Calculated properties

1. a-Fe60B28Ni12: r²SCAN (remark: a learned potential made the glass; this method failed its lab check) vibrational thermal conductivity at 300 K 0.90 W/m·K